Calculated properties

Ni3GeSi [P-6m2], (11-20) surface, 5.7 Å film; vdW-DF (remark: doubtful: it includes the strain energy of another functional's geometry); surface energy 1.4 J/m²
HfRh2Al5 [I4/mmm], (100) surface, 8.1 Å film; DFT (PBEsol); D(E) averaged from about 0.2 eV below to about 0.2 eV above E_F 0.578 states/eV per atom